TiAlBr6 (R-3) / GAM / formation energy per atom -0.84 eV/atom
BaMgAsH (P4/nmm, no. 129) / HSE / formation energy per atom -0.94 eV/atom
CsTlIn2ICl3 (P1), P1 order with 45% unlike pairs / HSE / formation energy per atom -1.13 eV/atom
AuSnBi (F4̄3m, no. 216) / PET-OMat-S (machine-learned potential) (remark: doubtful: it includes the strain energy of another functional's geometry) / formation energy per atom -0.07 eV/atom
ordered Sr₀.₅Ca₀.₅Te₂ (P4/nbm, no. 125) / vdW-DF3-opt1 / formation energy per atom -1.15 eV/atom
MnCu2 (Cmcm) / GGA-PBEsol / formation energy per atom 0.14 eV/atom
Nb₂WReTe₈ (Pmm2, no. 25) / rVV10 / formation energy per atom -0.12 eV/atom
CsClF₂ (P6₃/mmc, no. 194) / HSE / formation energy per atom -1.72 eV/atom
PbCdTe2 (P3m1) / PET-MAD-S 1.6 (machine-learned potential) / formation energy per atom -0.42 eV/atom
RhAu8 (I4/mmm) / SOGGA / formation energy per atom 0.06 eV/atom
ordered Sr₀.₅Ca₀.₅PbS₂ (Imma, no. 74) / GGA-PBEsol / formation energy per atom -1.35 eV/atom
WPt₃ (Pm3̄n, no. 223) / r²SCAN / formation energy per atom -0.12 eV/atom
ordered Ba₀.₈Sr₀.₂O (I4/m, no. 87) / BLYP (remark: doubtful: it includes the strain energy of another functional's geometry) / formation energy per atom -2.72 eV/atom
NbNi2Si2 (I4/mmm) / TM / formation energy per atom -0.70 eV/atom
Ti4FeAu (P4/mmm) / GGA-PBEsol / formation energy per atom -0.33 eV/atom
CaCu3Si2 (P63/mmc) / r²SCAN / formation energy per atom -0.25 eV/atom